| compound | system | theory | remark | result |
|---|---|---|---|---|
| amorphous InGaZnO4 bearing 6.9 OH groups per square nanometer | surface O atom (bonded to Ga, and to Mo of the adsorbate; 0.5 Å below the adsorbate-free surface's top heavy atom; one of 2 alike) beside the adsorbed product of the step O-H* + O-MoO2Cl* → (O)2MoO2* + HCl (earlier: MoO2Cl2 binds at O-H and loses Cl as HCl), coverage 0.86 × 10¹⁴ cm⁻² | r2SCAN on r2SCAN+rVV10 geometries | one small patch, and a learned potential made the glass; the surface is metastable, as it has a lower form; the product may have lower forms | ground-state partial charge on O from Bader analysis -1.14 e; Bader charge of O with the core hole (hole charge included) -0.70 e; initial-state O 1s CLS range over like atoms (max − min) 0.08 eV |
| amorphous SiO2 with 4.1 OH per nm² | reaction O-H* + AlMe3 → O-AlMe2* + CH4 (AlMe3 = trimethylaluminium) at a full inhibitor layer of bis(dimethylamino)dimethylsilane (bound by SiMe2(NMe2)2 + H* → SiC4H12N* + C2H7N; 2.1 per nm²), 1.45 nm² cell | r2SCAN+rVV10 | one patch of a glass that a learned potential made; the slab has a lower form | reacting H-C distance at the transition state 1.58 Å; reacting Al-O distance at the transition state 1.96 Å; reacting O-H distance at the transition state 1.12 Å; reacting Al-C distance at the transition state 2.07 Å |